Calculated properties

We ran r²SCAN+rVV10 on C$_{14}$H$_{28}$MnN$_2$O$_{12}$S$_2$ in P-1 and found that its per-atom electron population of the occupied N(2p) states is 3.8, its centre of gravity of the occupied N 2p states with respect to the top of the valence band is -8.44 eV, its per-atom electron population of the occupied H(1s) states is 0.5, its centre of gravity of the occupied H 1s states with respect to the top of the valence band is -7.17 eV, its per-atom electron population of the occupied Mn(3d) states is 5.2 and its centre of gravity of the occupied Mn 3d states with respect to the top of the valence band is -1.55 eV. When LaYPd$_2$In$_4$ in Amm2 is calculated with r2SCAN, the per-atom electron population of the occupied Pd(4d) states is 9.3, the occupied Pd 4d band center relative to the Fermi level is -3.28 eV, the per-atom electron population of the occupied In(5s) states is 1.1, the occupied In 5s band center relative to the Fermi level is -5.88 eV, the per-atom electron population of the occupied In(5p) states is 2.1 and the occupied In 5p band center relative to the Fermi level is -2.61 eV. We ran r2SCAN on Y$_3$ScIn$_{12}$ in P4/mmm and found that its per-atom electron population of the occupied Y(4d) states is 2.4, its occupied Y 4d band center relative to the Fermi level is -2.23 eV, its per-atom electron population of the occupied Sc(3d) states is 2.0, its occupied Sc 3d band center relative to the Fermi level is -1.69 eV, its per-atom electron population of the occupied In(5s) states is 1.1 and its occupied In 5s band center relative to the Fermi level is -5.57 eV. When Ba$_3$In$_4$O$_9$ in R32 is calculated with r2SCAN, the per-atom electron population of the occupied Ba(5p) states is 5.9, the centre of gravity of the occupied Ba 5p states with respect to the top of the valence band is -10.88 eV, the per-atom electron population of the occupied In(5s) states is 0.6, the centre of gravity of the occupied In 5s states with respect to the top of the valence band is -4.71 eV, the per-atom electron population of the occupied In(5p) states is 0.8 and the centre of gravity of the occupied In 5p states with respect to the top of the valence band is -2.77 eV. We ran r2SCAN on LaIr$_2$SnP in P4/nmm and found that its per-atom electron population of the occupied Sn(5s) states is 1.3, its occupied Sn 5s band center relative to the Fermi level is -8.11 eV, its per-atom electron population of the occupied Sn(5p) states is 2.7, its occupied Sn 5p band center relative to the Fermi level is -3.43 eV, its per-atom electron population of the occupied P(3p) states is 3.5 and its occupied P 3p band center relative to the Fermi level is -4.48 eV. We ran r2SCAN on La$_3$Pt$_2$Si$_3$ in Cmcm and found that its per-atom electron population of the occupied Si(3p) states is 3.0 and its occupied Si 3p band center relative to the Fermi level is -2.56 eV. We ran r²SCAN+rVV10 on Nd$_4$Bi$_3$ in I-43d and found that its per-atom electron population of the occupied Nd(5d) states is 2.2, its occupied Nd 5d band center relative to the Fermi level is -2.09 eV, its per-atom electron population of the occupied Bi(6s) states is 1.6, its occupied Bi 6s band center relative to the Fermi level is -11.14 eV, its per-atom electron population of the occupied Bi(6p) states is 3.7 and its occupied Bi 6p band center relative to the Fermi level is -2.70 eV. We ran r2SCAN on SmPtP in P-6m2 and found that its per-atom electron population of the occupied Sm(5d) states is 2.1, its occupied Sm 5d band center relative to the Fermi level is -3.10 eV, its per-atom electron population of the occupied Pt(5d) states is 9.0, its occupied Pt 5d band center relative to the Fermi level is -3.89 eV, its per-atom electron population of the occupied P(3p) states is 3.8 and its occupied P 3p band center relative to the Fermi level is -3.96 eV. When RbAu$_2$In$_2$ in C2/m is calculated with r2SCAN, the per-atom electron population of the occupied Rb(4p) states is 6.0, the occupied Rb 4p band center relative to the Fermi level is -12.02 eV, the per-atom electron population of the occupied Au(5d) states is 9.7, the occupied Au 5d band center relative to the Fermi level is -4.58 eV, the per-atom electron population of the occupied In(5s) states is 1.5 and the occupied In 5s band center relative to the Fermi level is -5.23 eV. We ran r2SCAN on Ag3AuTe2 in I4_132 and found that its per-atom electron population of the occupied Ag(4d) states is 9.9, its centre of gravity of the occupied Ag 4d states with respect to the top of the valence band is -4.18 eV, its per-atom electron population of the occupied Au(5d) states is 9.7, its centre of gravity of the occupied Au 5d states with respect to the top of the valence band is -4.11 eV, its per-atom electron population of the occupied Te(5s) states is 1.9 and its centre of gravity of the occupied Te 5s states with respect to the top of the valence band is -11.44 eV. We ran r2SCAN on Sr$_7$Ru$_6$O$_{21}$ in R3 and found that its per-atom electron population of the occupied Ru(4d) states is 5.7, its occupied Ru 4d band center relative to the Fermi level is -4.74 eV, its per-atom electron population of the occupied O(2p) states is 5.0 and its occupied O 2p band center relative to the Fermi level is -3.99 eV. When LiZn$_2$ReN$_4$ in Pmn2$_1$ is calculated with r2SCAN, the per-atom electron population of the occupied Zn(3d) states is 9.9, the centre of gravity of the occupied Zn 3d states with respect to the top of the valence band is -5.55 eV, the per-atom electron population of the occupied Re(5d) states is 4.3, the centre of gravity of the occupied Re 5d states with respect to the top of the valence band is -4.50 eV, the per-atom electron population of the occupied N(2p) states is 4.4 and the centre of gravity of the occupied N 2p states with respect to the top of the valence band is -2.81 eV.